Fe3Ag3O4 in R-3m, rhombohedral, on the lattice of Ag3Au3O4 by PBEsol+SOC → density of states N(E) averaged over approximately EF ± 0.2 eV 0.718 states/eV per atom, largest single-site spin moment (m_max) 3.273 Bohr magnetons, magnitude of the largest atomic orbital magnetic moment 0.107 Bohr magnetons
Cu2SnCl6 in R3, rhombohedral by PET-OMAD-S+D3(BJ) (machine-learned potential) → formation energy from the elements -0.8 eV/atom